First-principles data

| Formula | Symmetry | System | measured | Method | Remark | Result |
|---|---|---|---|---|---|---|
| LiGdSiO4 | Pnma | - | - | DFT (r2SCAN) | - | D_calc 4.98 g/cm3; energy relative to the most stable decomposition products 24 meV atom⁻¹; cohesive energy E_c 6.28 eV/atom |
| NaTl11Pa4F32 | Amm2, orthorhombic | - | - | PBE0 | - | total magnetic moment per atom 0.00 μ_B/atom |
| Al7Si28BC28N8 | P3m1 | - | - | hybrid DFT (HSE06) | - | total magnetic moment per atom 0.00 μ_B/atom |
| Ir10Cu2Au18Be10Al5 | I4/m | - | - | DFT (r2SCAN) | - | bulk modulus K 186 GPa |
| W6PoSe5S6 | C2/m | (001) surface | - | r²SCAN+D4 | - | E_vac − E_VBM 4.73 eV |
| Nd6Mg3GeSe14 | P3, trigonal | - | - | DFT (r2SCAN) | - | D_calc 5.71 g/cm3; energy relative to the most stable decomposition products 20 meV atom⁻¹ |
| BaMg2Sb2 | P-3m1, trigonal | - | - | the study of doping limits (r²SCAN+rVV10, against HSE06's band edges) | - | n-type dopability limit below the conduction-band minimum (CBM) -0.55 eV; p-type pinning level E_pin − E_VBM -0.14 eV; larger of the doping-limit offsets E_C − E_lim(n) and E_lim(p) − E_V -0.14 eV |
| LiTlBa2Mg4W2O8(PO4)4(001) slab | C2, monoclinic | - | - | band alignment in G0W0 (on r²SCAN's bands) | - | G₀W₀ ionisation potential (IP) 10.37 eV; G0W0 electron affinity of the most stable surface 6.22 eV |
| Na2HI | Cmcm | - | - | r²SCAN+rVV10 | - | bulk modulus K 19 GPa |
| zinc-blende GaAs | - | - | density = 5.3 g/cm³ (zincblende, 300 K), cohesive energy = 3.26 eV per atom (bulk 3D crystal) | r²SCAN+rVV10 | - | D_calc 5.34 g/cm3; energy relative to the most stable decomposition products -441 meV atom⁻¹; cohesive energy E_c 3.49 eV/atom |
| K47Mg8Cd2I63 | Pmm2, orthorhombic | - | - | hybrid DFT (HSE06) | - | calculated band gap 1.12 eV |
| Hf6Ta19C21N6 | P-31m, trigonal | - | - | DFT (r2SCAN) | - | formation energy from the elements -0.88 eV/atom |
| CuZnBeGaS4 | P2221 | (021) surface | - | r²SCAN+rVV10 | may be polar | specific surface energy 0.84 J m⁻² |
| Li6CdZn5V5SbO24 | P1, triclinic | - | - | DFT-PBEsol | - | shear modulus G 19 GPa; Young's modulus E 52 GPa |
| GeSeS | P2_1/c, monoclinic | scheme: MBD-FI, parts: layers | - | HSE06+MBD-FI (on r²SCAN+rVV10's structures) | - | E_exf (HSE06+MBD-FI) 11.2 meV/Å^2 |
| BaPdPt2 | R-3m, rhombohedral | - | - | DFT-PBEsol | - | total magnetic moment per atom 0.00 μ_B/atom |